Calculated properties

Calculations on CrRu3P2 (Pmc21, No. 26) with r²SCAN yield a Cr 3d orbital occupancy per atom of 5.0, a DOS-weighted average of E − E_F over occupied Cr 3d states of -2.25 eV, a Ru 4d orbital occupancy per atom of 7.3, a DOS-weighted average of E − E_F over occupied Ru 4d states of -3.07 eV, a P 3p orbital occupancy per atom of 3.4 and a DOS-weighted average of E − E_F over occupied P 3p states of -5.66 eV.
With r²SCAN, we obtain for La3Pd2Zn2Si4 (Immm, No. 71) a La 5d orbital occupancy per atom of 2.4, a DOS-weighted average of E − E_F over occupied La 5d states of -2.17 eV, a La 4f orbital occupancy per atom of 0.1, a DOS-weighted average of E − E_F over occupied La 4f states of -1.95 eV, a Pd 4d orbital occupancy per atom of 9.2 and a DOS-weighted average of E − E_F over occupied Pd 4d states of -3.70 eV.
With r²SCAN, we obtain for LaMgCu5 (Pnma, No. 62) a La 5d orbital occupancy per atom of 2.8, a DOS-weighted average of E − E_F over occupied La 5d states of -2.55 eV, a La 4f orbital occupancy per atom of 0.2, a DOS-weighted average of E − E_F over occupied La 4f states of -1.96 eV, a Cu 3d orbital occupancy per atom of 9.8 and a DOS-weighted average of E − E_F over occupied Cu 3d states of -3.10 eV.
Calculations on NaTl3Np3S8 (R-3m, No. 166) with r²SCAN+rVV10 yield a Tl 6s orbital occupancy per atom of 1.9, a band center ε_6s − E_VBM of occupied Tl states of -4.20 eV, a Tl 6p orbital occupancy per atom of 0.9, a Np 6d orbital occupancy per atom of 2.3, a Np 5f orbital occupancy per atom of 3.9 and a band center ε_5f − E_VBM of occupied Np states of -0.82 eV.
Calculations on Ba2IrAu (P21/m, No. 11) with r²SCAN yield a Ba 5p orbital occupancy per atom of 6.0, a DOS-weighted average of E − E_F over occupied Ba 5p states of -14.12 eV, an Ir 5d orbital occupancy per atom of 8.3, a DOS-weighted average of E − E_F over occupied Ir 5d states of -2.55 eV, an Au 5d orbital occupancy per atom of 9.8 and a DOS-weighted average of E − E_F over occupied Au 5d states of -4.69 eV.
Calculations on Hf2BSb (P63/mmc, No. 194) with r²SCAN yield a Hf 5d orbital occupancy per atom of 3.0, a DOS-weighted average of E − E_F over occupied Hf 5d states of -2.58 eV, a B 2p orbital occupancy per atom of 2.7, a DOS-weighted average of E − E_F over occupied B 2p states of -2.17 eV, a Sb 5s orbital occupancy per atom of 1.5 and a DOS-weighted average of E − E_F over occupied Sb 5s states of -9.85 eV.
With r²SCAN+U, we obtain for Na2CrNpO6 (P21/c, No. 14) an O 2p orbital occupancy per atom of 4.7 and a band center ε_2p − E_VBM of occupied O states of -3.15 eV.
Calculations on Tl3LaNp2Te6 (C2/m, No. 12) with r²SCAN+rVV10 yield a Np 6d orbital occupancy per atom of 2.0, a Np 5f orbital occupancy per atom of 4.2, a band center ε_5f − E_VBM of occupied Np states of -0.84 eV, a Te 5s orbital occupancy per atom of 1.7, a band center ε_5s − E_VBM of occupied Te states of -10.77 eV and a Te 5p orbital occupancy per atom of 4.4.
Calculations on PbC2O4·2H2O (Pnma) with r²SCAN+rVV10 yield a Pb 6s orbital occupancy per atom of 1.9, a band center ε_6s − E_VBM of occupied Pb states of -5.24 eV, a Pb 6p orbital occupancy per atom of 0.9, a band center ε_6p − E_VBM of occupied Pb states of -4.22 eV, a H 1s orbital occupancy per atom of 0.4 and a band center ε_1s − E_VBM of occupied H states of -7.44 eV.
Calculations on C15H17AuBrN5 (P-1, No. 2) with r²SCAN+rVV10 yield an Au 5d orbital occupancy per atom of 9.5, a band center ε_5d − E_VBM of occupied Au states of -2.30 eV, a C 2p orbital occupancy per atom of 2.8, a band center ε_2p − E_VBM of occupied C states of -5.20 eV, a N 2p orbital occupancy per atom of 3.1 and a band center ε_2p − E_VBM of occupied N states of -5.41 eV.
With r²SCAN, we obtain for ZrCoNiIn (F-43m, No. 216) a Zr 4d orbital occupancy per atom of 3.3, a DOS-weighted average of E − E_F over occupied Zr 4d states of -2.50 eV, a Co 3d orbital occupancy per atom of 7.8, a DOS-weighted average of E − E_F over occupied Co 3d states of -2.28 eV, a Ni 3d orbital occupancy per atom of 8.8 and a DOS-weighted average of E − E_F over occupied Ni 3d states of -2.26 eV.
Calculations on CsSeO2F (P21/m, No. 11) with r²SCAN+rVV10 yield a F 2p orbital occupancy per atom of 5.6 and a band center ε_2p − E_VBM of occupied F states of -3.60 eV.
Calculations on ZrCo2SiB (I4mm, No. 107) with r²SCAN yield a B 2p orbital occupancy per atom of 2.7 and a DOS-weighted average of E − E_F over occupied B 2p states of -3.86 eV.
Calculations on K2CeAcTe4 (P2/m) with r²SCAN+rVV10 yield a K 3p orbital occupancy per atom of 6.0, a band center ε_3p − E_VBM of occupied K states of -14.06 eV, a Ce 5d orbital occupancy per atom of 1.7, a Ce 4f orbital occupancy per atom of 1.2, a band center ε_4f − E_VBM of occupied Ce states of -0.14 eV and an Ac 6d orbital occupancy per atom of 1.9.
With r²SCAN+rVV10, we obtain for Ba7InSb2O2 (I4/mmm, No. 139) a Sb 5s orbital occupancy per atom of 1.8, a DOS-weighted average of E − E_F over occupied Sb 5s states of -8.64 eV, a Sb 5p orbital occupancy per atom of 4.8, a DOS-weighted average of E − E_F over occupied Sb 5p states of -1.86 eV, an O 2p orbital occupancy per atom of 5.3 and a DOS-weighted average of E − E_F over occupied O 2p states of -3.66 eV.
With r²SCAN, we obtain for BaAg3Sn (Imma) a Ba 5p orbital occupancy per atom of 6.0, a DOS-weighted average of E − E_F over occupied Ba 5p states of -14.29 eV, an Ag 4d orbital occupancy per atom of 9.9, a DOS-weighted average of E − E_F over occupied Ag 4d states of -5.06 eV, a Sn 5s orbital occupancy per atom of 1.6 and a DOS-weighted average of E − E_F over occupied Sn 5s states of -7.52 eV.